Simulation summary

r2SCAN meta-GGA run on LiCuU2O2Se2 (space group P-4m2) finished: copper 3d occupation number per atom = 9.8, band center ε_3d − E_VBM of occupied Cu states = -3.45 eV, uranium 6d occupation number per atom = 1.5, band center ε_6d − E_VBM of occupied U states = -5.42 eV, uranium 5f occupation number per atom = 3.1, band center ε_5f − E_VBM of occupied U states = -0.44 eV
r2SCAN meta-GGA run on rhombohedral Hf₄SnS₈ (space group No. 166) finished: reflectance at a wavelength of 450 nm = 34 %, reflectance at a wavelength of 550 nm = 23 %, reflectance at a wavelength of 633 nm = 18 %, reflectance at a wavelength of 650 nm = 18 %
r2SCAN meta-GGA run on orthorhombic TiCoAl₂ (space group No. 63) finished: average Bader volume of Ti = 11.3 Å^3, average Bader volume of Co = 25.8 Å^3, average Bader volume of Al = 10.0 Å^3
r2SCAN meta-GGA run on orthorhombic V₂CoRh₆ (space group No. 69) finished: bulk modulus B0 = 248 GPa
r2SCAN meta-GGA run on rhombohedral La₂MgTiO₆ (space group No. 148) finished: heat of formation = -3.56 eV atom⁻¹
r2SCAN meta-GGA run on Lu7Ni2Te2 (space group Imm2) finished: minimum Lu–Ni interatomic distance = 2.71 Å, minimum Lu–Te interatomic distance = 3.06 Å
r2SCAN+rVV10 run on Ba8N2S (space group C2/m) finished: elastic constant C11 = 12.7 GPa, elastic constant C12 = 8.4 GPa, elastic constant C13 = 5.0 GPa, elastic constant C22 = 11.6 GPa, elastic constant C23 = 6.7 GPa, elastic constant C33 = 13.9 GPa
HSE06 hybrid DFT run on monoclinic Mo₅Cr₁₁ (space group No. 6) finished: calculated E_gap = 0.00 eV
r2SCAN meta-GGA run on Ca3SiN (space group Pm-3m) finished: volume = 21.9 Å^3/atom
r2SCAN meta-GGA run on orthorhombic Ti₃AlO (space group No. 63) finished: reflectance at a wavelength of 450 nm = 50 %, reflectance at a wavelength of 550 nm = 53 %, reflectance at a wavelength of 633 nm = 52 %, reflectance at a wavelength of 650 nm = 51 %
r2SCAN meta-GGA run on orthorhombic Fe₃Zn (space group No. 65) finished: heat of formation = 0.00 eV atom⁻¹
r2SCAN meta-GGA run on MgCrAu6 (space group P4/mmm) finished: average Bader volume of Mg = 5.6 Å^3, average Bader volume of Cr = 11.5 Å^3, average Bader volume of Au = 20.1 Å^3
r2SCAN meta-GGA run on monoclinic Y₂AuZn (space group No. 6) finished: average net Bader charge per Y atom = 1.62 e, average net Bader charge per Au atom = -1.99 e, average net Bader charge per Zn atom = -1.25 e
r2SCAN shifted to the HSE06 gap run on monoclinic CaSnS₂ (space group No. 14) finished: calculated optical absorption onset relative to Eg = 0.16 eV, direct absorption onset at α = 10 μm⁻¹ = 1.87 eV, direct-transition absorption coefficient α(589 nm) = 15 per μm, limiting efficiency of a 0.5-micrometre-thick solar cell based on the direct absorption spectrum = 27.6 %
HSE06 hybrid DFT run on monoclinic CaReO₄I (space group No. 12) finished: calculated E_gap = 2.67 eV
r2SCAN+rVV10 run on monoclinic K₂AgLaBr₆ (space group No. 14) finished: effective mass of holes along c* = 1.9 m_e, hole effective mass along b = 3.6 m_e, mh* (∥ a) = 4.6 m_e
r2SCAN meta-GGA run on monoclinic Sr₃La₃Zn₂RuO₁₂ (space group No. 8) finished: heat of formation = -2.73 eV atom⁻¹
r2SCAN+rVV10 run on monoclinic Rb₂BaMgCl₆ (space group No. 14) finished: energy separation between the two highest valence bands = 0.00 eV
r2SCAN+rVV10 run on tetragonal AcTl₂O (space group No. 129) finished: plasma energy ħω_p = 4.96 eV, root-mean-square Fermi velocity = 9.07 ×10⁵ m/s, resistivity–mean free path product (ρλ) = 20.4 ×10⁻¹⁶ Ω m², plasma frequency along the direction where it is lowest = 0.64 eV, maximum plasma frequency = 6.06 eV, best-axis ρλ = 13.7 ×10⁻¹⁶ Ω m²
r2SCAN meta-GGA run on BaYZn2Ge2 (space group P63/mmc) finished: net magnetization = 0.11 μ_B/atom
r2SCAN+rVV10 run on orthorhombic RaLuCuSe₃ (space group No. 63) finished: heat of formation = -1.77 eV atom⁻¹
r2SCAN shifted to the HSE06 gap run on Ba3TeO4Cl2 (space group Amm2) finished: refractive index for 589 nm light polarised parallel to the a-axis = 1.90, real part of the refractive index for E ∥ b at 589 nm = 1.89, refractive index along the c axis at 589 nm = 1.80
r2SCAN meta-GGA run on LaAuZn4 (space group Cmcm) finished: absorption cross section per particle volume (C_abs/V) for a small sphere immersed in water, 400 to 700 nm = 20 μm²/μm³, absorption cross section per particle volume (C_abs/V) for a small sphere immersed in water, 700 to 1350 nm = 3.3 μm²/μm³
r2SCAN meta-GGA run on ScMgCu4Zn2 (space group P4/mmm) finished: dip position in the reflection spectrum = 410 nm, dip reflectance = 44 %
r2SCAN meta-GGA run on tetragonal NaBiPd₂F₈ (space group No. 97) finished: energy separation between the two highest valence bands = 0.00 eV
r2SCAN+rVV10 shifted to the HSE06 gap run on rhombohedral CsOsCl₆ (space group No. 166) finished: real part of the refractive index at 589 nm with the electric field perpendicular to c = 2.49, refractive index along the c axis at 589 nm = 2.40
r2SCAN meta-GGA run on Zr2PdZn2 (space group P4/mbm) finished: average net Bader charge per Zr atom = 1.47 e, average net Bader charge per Pd atom = -1.17 e, average net Bader charge per Zn atom = -0.89 e
r2SCAN+rVV10 run on hexagonal K₆MnSe₄ (space group No. 186) finished: B/G = 2.10, longitudinal wave velocity = 3.59 km/s, transverse speed of sound = 1.94 km/s, average acoustic velocity = 2.16 km/s, ΘD = 202 K, minimum lattice thermal conductivity κ_min = 0.41 W m⁻¹ K⁻¹
r2SCAN meta-GGA run on Mg2Rh5SnSi2 (space group P4/mbm) finished: electronic DOS at the Fermi energy = 0.24 per eV per atom
r2SCAN meta-GGA run on Zr2Mn2Si2C (space group C2/m) finished: zirconium 4d occupation number per atom = 3.1, occupied Zr 4d band centre relative to EF = -2.71 eV, manganese 3d occupation number per atom = 5.9, occupied Mn 3d band centre relative to EF = -2.35 eV, silicon 3p occupation number per atom = 3.0, occupied Si 3p band centre relative to EF = -3.66 eV
r2SCAN shifted to the HSE06 gap run on superhydrous phase B (Mg₁₀Si₃O₁₄(OH)₄) (space group No. 58) finished: direct absorption onset at α = 1 μm⁻¹ = 7.24 eV, calculated optical absorption onset relative to Eg = 0.13 eV, direct absorption onset at α = 10 μm⁻¹ = 7.83 eV, direct-transition absorption coefficient α(589 nm) = 0.00 per μm, limiting efficiency of a 0.5-micrometre-thick solar cell based on the direct absorption spectrum = 0.0 %
r2SCAN meta-GGA run on tetragonal ScIn₂Sn (space group No. 123) finished: unsigned quadrupole coupling constant (QCC) of In = 128 MHz, highest-frequency In NQR line = 20.7 MHz, electric field gradient Vzz at Sn = 20.7 ×10²¹ V/m², tin electric field gradient (EFG) asymmetry parameter = 0.00